Computed values

r²SCAN+U+rVV10 predicts that Cr2XeF10 (P-1) has a sizes of spin moments (with spin-orbit coupling, Cr) of 1.56 μB and a net spin moment (with spin-orbit coupling) of 2.00 μB per formula unit.
r2SCAN meta-GGA predicts that Y3Sc3NiTe2 (P-62m) has an electrons per atom (filled shells, Y 4d) of 2.4, a band centre from the Fermi level (filled shells, Y 4d) of -1.93 eV, an electrons per atom (filled shells, Sc 3d) of 1.8, a band centre from the Fermi level (filled shells, Sc 3d) of -1.28 eV, an electrons per atom (filled shells, Ni 3d) of 8.8 and a band centre from the Fermi level (filled shells, Ni 3d) of -2.24 eV.
r²SCAN shifted to the HSE06 gap predicts that MgPdF6 (P-31c) has a refractive index at long wavelengths of 1.71, an electronic permittivity of 2.93, a refractive index at 589 nm of 1.75, a birefringence at long wavelengths of 0.003, a birefringence at 589 nm of 0.002 and a Abbe number of 27.
r2SCAN meta-GGA predicts that KYP2O7 (P2_1/c) has a mean Bader charge (K) of 0.91 e, a mean Bader charge (Y) of 2.37 e, a mean Bader charge (P) of 3.88 e and a mean Bader charge (O) of -1.58 e.
r²SCAN with spin–orbit coupling predicts that Ca2SnBr6 (R-3m) has a r2SCAN gap with the coupling of 2.53 eV.
r2SCAN meta-GGA gives HfFeAl (Imma) a volume of 15.7 Å³ per atom.
r2SCAN meta-GGA predicts that Sc2Pt2Ag (P4/mbm) has an elastic constant (C11) of 167 GPa, an elastic constant (C12) of 115 GPa, an elastic constant (C13) of 106 GPa, an elastic constant (C33) of 150 GPa, an elastic constant (C44) of 48.6 GPa and an elastic constant (C66) of 51.8 GPa.
r²SCAN+rVV10 gives Cs2HgI2F2 (I4/mmm) an energy above hull of 19 meV/atom, a cohesive energy of 2.83 eV/atom, a density of 5.71 g/cm³ and a formation energy with spin-orbit coupling of -1.820 eV/atom.
r2SCAN meta-GGA predicts that AgSn (P2_1/m) has a states at Fermi level with spin-orbit coupling of 0.36 per eV per atom.
r2SCAN meta-GGA predicts that Ra2AcBiO6 (R-3) has an electron mass (in the ab plane) of 0.48 m_e and an electron mass (along c) of 0.51 m_e.
r²SCAN+U gives Rb3CdNp2O9 (P3m1) a calculated least direct gap of 1.27 eV and a calculated band gap with spin-orbit coupling of 0.81 eV.
r²SCAN+U gives CaNi2O3(O2) (Pmmn) a bulk over shear modulus of 2.55, a longitudinal sound speed of 6.29 km/s, a transverse sound speed of 3.19 km/s, a mean sound speed of 3.57 km/s, a Debye temperature of 454 K and a minimum lattice thermal conductivity of 1.3 W/(m K).
r²SCAN+rVV10 predicts that RbBeCrTe3 (Cmcm) has an energy of formation of -0.67 eV per atom.
r²SCAN+rVV10 predicts that Cs4YbSn3Se9 (R3) has a nearest neighbours (Sn–Se) of 2.50 Å, a nearest neighbours (Yb–Se) of 2.92 Å and a nearest neighbours (Cs–Se) of 3.66 Å.
r2SCAN meta-GGA predicts that BaSrSi2 (Amm2) has an interband ε2 (3 eV) of 12 and an interband ε2 (5 eV) of 6.2.
r2SCAN meta-GGA gives La2Ag (P4/mmm) a states at the Fermi level of 1.16 per eV per atom.
HSE06 hybrid DFT gives CsTcBr6 (C2/m) a calculated band gap of 0.00 eV.
r2SCAN meta-GGA predicts that Cu8Ge (I4/mmm) has a mean Bader charge (Cu) of 0.01 e and a mean Bader charge (Ge) of -0.06 e.
r²SCAN+rVV10 predicts that TlAc3O3 (C2/m) has a states at the Fermi level of 0.23 per eV per atom.
r²SCAN+rVV10 predicts that FrSbCl4 (C2/m) has a mean Bader charge (Fr) of 0.89 e, a mean Bader charge (Sb) of 1.70 e and a mean Bader charge (Cl) of -0.65 e.
r2SCAN meta-GGA gives EuGdH4 (P4/mmm) an interband ε2 (0.5 eV) of 9.4, an interband ε2 (0.75 eV) of 24, an interband ε2 (1 eV) of 7.1, an interband ε2 (1.25 eV) of 2.8, an interband ε2 (1.5 eV) of 2.5 and an interband ε2 (2 eV) of 2.8.
r2SCAN meta-GGA gives Ta4Nb5Mo (P4/mmm) a states at Fermi level with spin-orbit coupling of 1.23 per eV per atom.
r2SCAN meta-GGA gives DyCoSi (Pnma) a permittivity at 633 nm (ε1) of 7.7 and a permittivity at 633 nm (ε2) of 15.
r2SCAN meta-GGA gives Pd4Al3Ge (R3) an energy of formation of -0.78 eV per atom.